When orthorhombic PuNiIr in Imma, No. 74 is calculated with r²SCAN, the absorption cross section per unit volume of a small sphere in water from 400 to 700 nm is 13 μm²/μm³ and the absorption cross section per unit volume of a small sphere in water from 700 to 1350 nm is 3.3 μm²/μm³.